DFT results

compound  symmetry  functional  result
InPSe₂S₂  P1, #1  r2SCAN+rVV10  hole eff. mass (24° from [011]) 0.59 m_0; hole eff. mass (12° from [11̄1]) 0.97 m_0; effective mass of holes at 22° to the bc-plane normal 1.7 m_0
rubidium potassium telluride RbKTe₅  Cm, #8  r2SCAN+rVV10  hole mass along the b-axis 0.19 m_0; hole band mass in a direction inclined at 11° to [001] 0.47 m_0; effective mass of holes at 11° to the bc-plane normal 0.82 m_0
barium lanthanum gallium sulfide Ba₂LaGaS₅  P1̄, #2  r2SCAN+rVV10  hole eff. mass (7° from ab-plane normal) 0.65 m_0; hole eff. mass (8° from [110]) 5.0 m_0; hole eff. mass (17° from [11̄0]) 6.8 m_0
C₄H₅FO₂  P2₁/c, #14  r2SCAN+rVV10  effective mass of holes at 10° to the bc-plane normal 5.5 m_0; hole mass along the b-axis 6.8 m_0; hole band mass in a direction inclined at 10° to [001] 15 m_0
lithium samarium dysprosium sulfide Li₃SmDy₂S₆  C2/m, #12  r2SCAN  effective hole mass along the ab-plane normal 0.45 m_0; a-axis hole effective mass 2.3 m_0; hole mass along the b-axis 2.3 m_0
C4H6N14Ni  P-1  r2SCAN+rVV10  hole eff. mass (7° from [101̄]) 2.0 m_0; hole eff. mass (26° from [101]) 9.1 m_0
strontium lead tin selenide SrPbSn₂Se₄  P2/m, #10  r2SCAN+rVV10  hole eff. mass (6° from [101]) 0.098 m_0; hole mass along the b-axis 0.099 m_0; hole eff. mass (6° from [101̄]) 0.11 m_0
yttrium cyanamide (Y₂(CN₂)₃)  C2/m, #12  r2SCAN  hole eff. mass (2° from ab-plane normal) 0.81 m_0; hole mass along the b-axis 3.4 m_0; effective hole mass along a direction 2° from the a axis 18 m_0